When Fe4 Pd1 (Fmmm, no. 69) is calculated with r2SCAN, the formation energy per atom is 0.00 eV atom⁻¹.
We ran r2SCAN on Ho5Os2Te2 (Cmce) and found that its formation energy per atom is -0.90 eV atom⁻¹.
When Al3 Si2 Sr3 (Cmcm, no. 63) is calculated with r2SCAN, the formation energy per atom is -0.44 eV atom⁻¹.
We ran r2SCAN on Fe10 Sc1 Si2 (Immm, no. 71) and found that its formation energy per atom is -0.19 eV atom⁻¹.
We ran r2SCAN on Ca1 Fe1 La1 O6 Ti1 (P2_1, no. 4) and found that its formation energy per atom is -3.10 eV atom⁻¹.
When K1 Sc3 Se4 (P6_3/mmc, no. 194) is calculated with r2SCAN+rVV10, the formation energy per atom is -1.86 eV atom⁻¹.
When Al5 Hf1 Ti2 (I4/mmm, no. 139) is calculated with r2SCAN, the formation energy per atom is -0.46 eV atom⁻¹.
When h-MgO (P6_3/mmc, no. 194) is calculated with r2SCAN+rVV10, the formation energy per atom is -2.95 eV atom⁻¹. Experimentally, MgO (fcc, Fm-3m) has a formation enthalpy of -143.84 kcal/mol, or -3.1188 eV/atom (298 K).
We ran HSE06 on Ga1 N3 Sr3 (P6_3/m, no. 176) and found that its formation energy per atom is -0.61 eV atom⁻¹.
When Ga3 Mn1 Ru4 (Im-3m, no. 229) is calculated with r2SCAN, the formation energy per atom is -0.33 eV atom⁻¹.
When Si24 Ta11 W1 (C2, no. 5) is calculated with r2SCAN, the formation energy per atom is -0.44 eV atom⁻¹.
We ran r2SCAN on Ag1 Si2 Ti2 (C2/m, no. 12) and found that its formation energy per atom is -0.39 eV atom⁻¹.
When Ca5 N6 Si2 (C2/m, no. 12) is calculated with r2SCAN, the formation energy per atom is -1.35 eV atom⁻¹.
When Ca3 Cl8 Na2 (R-3m, no. 166) is calculated with r2SCAN, the formation energy per atom is -2.52 eV atom⁻¹.
When Au1 Gd1 In1 (P-62m, no. 189) is calculated with r2SCAN, the formation energy per atom is -0.82 eV atom⁻¹.
When La1 Pd2 Sb2 (P4/nmm, no. 129) is calculated with r2SCAN+rVV10, the formation energy per atom is -0.96 eV atom⁻¹.
We ran HSE06 on Ba3 N4 W1 (Pbca, no. 61) and found that its formation energy per atom is -0.95 eV atom⁻¹.
When Mg4TeSe3 (R3m) is calculated with r2SCAN, the formation energy per atom is -1.35 eV atom⁻¹.
We ran r2SCAN+rVV10 on As1 Cd1 Sb1 Sn1 (I2_12_12_1, no. 24) and found that its formation energy per atom is -0.10 eV atom⁻¹.
When ScHfSb (I4/mmm) is calculated with r2SCAN+rVV10, the formation energy per atom is -0.76 eV atom⁻¹.
When As23 Cd12 Rh1 (P1, no. 1) is calculated with r2SCAN+rVV10, the formation energy per atom is -0.09 eV atom⁻¹.
When SnGe2O6 (C2/c) is calculated with HSE06, the formation energy per atom is -1.64 eV atom⁻¹.
We ran r2SCAN on orthorhombic perovskite GdGaO3 and found that its formation energy per atom is -2.94 eV atom⁻¹.
When Ge1 Sc5 Te4 (I4/m, no. 87) is calculated with r2SCAN, the formation energy per atom is -1.27 eV atom⁻¹.
We ran r2SCAN on MgSn2O3 (Pnma) and found that its formation energy per atom is -1.83 eV atom⁻¹.
When Cd2 Hg1 S1 Te2 (Imm2, no. 44) is calculated with r2SCAN+rVV10, the formation energy per atom is -0.42 eV atom⁻¹.
We ran r2SCAN on La2 Rh4 Sb3 (Cmce, no. 64) and found that its formation energy per atom is -0.87 eV atom⁻¹.
When Ca1 O5 Ti2 (Pmmn, no. 59) is calculated with r2SCANh, the formation energy per atom is -3.42 eV atom⁻¹.
We ran r2SCAN on H1 O5 P1 Sb1 (P-1, no. 2) and found that its formation energy per atom is -1.75 eV atom⁻¹.
We ran r2SCAN on Ba1 Cu1 In1 S3 (Cmcm, no. 63) and found that its formation energy per atom is -1.21 eV atom⁻¹.
When Fe1 O6 Sb1 V1 (P4_2nm, no. 102) is calculated with r2SCAN+U, the formation energy per atom is -1.96 eV atom⁻¹.
When Ta2 Ti1 W8 (C2/m, no. 12) is calculated with r2SCAN, the formation energy per atom is -0.07 eV atom⁻¹.